Task: estimate the transition-state theory on HSE06-D3(BJ)//r²SCAN+rVV10 result for the reaction AlHMe2 → AlC2H6* + H* (AlHMe2 = hydridodimethylaluminium) at a full inhibitor layer of (dimethylamino)trimethylsilane (bound by SiMe3(NMe2) + H* → SiC3H9* + C2H7N; 2.8 per nm²), less one molecule per cell, on a-SiO$_{2}$ (4.1 OH/nm²) (1.45 nm² supercell, gas pressure 10 Pa) (remark: not checked against measurements; one patch of a glass that a learned potential made; the product can fall back, so it assumes a further step that takes 1 s; the slab has a lower form; with estimated vibrations).
Answer: log10 of the site-normalised net rate (s⁻¹) at 150 °C, parallel reactions not considered -0.4, log10 of the site-normalised net rate (s⁻¹) at 250 °C, parallel reactions not considered -1.6 and log10 of the site-normalised net rate (s⁻¹) at 350 °C, parallel reactions not considered -3.6

Q: What does transition-state theory on r²SCAN+rVV10 give for the reaction [C4H7O2]* + Ru(tmm)(CO)3 → [C4H7O2]Ru(tmm)(CO)2* + CO (Ru(tmm)(CO)3 = tricarbonyl(trimethylenemethane)ruthenium) at a full inhibitor layer of butanoic acid (bound by nPrCOOH → C4H7O2* + ½ H2; 5.6 per nm²) on bare TiN(100) (1.78 nm² cell, gas at 10 Pa) (remark: not checked against measurements; from a constrained structure, not a true saddle; its electronic state is in doubt; the final products' energy is unknown; with estimated vibrations)?
A: The log10 of the site-normalised net rate (s⁻¹) at 150 °C, parallel reactions not considered is -84.4, the log10 of the site-normalised net rate (s⁻¹) at 250 °C, parallel reactions not considered is -68.7 and the log10 of the site-normalised net rate (s⁻¹) at 350 °C, parallel reactions not considered is -58.0.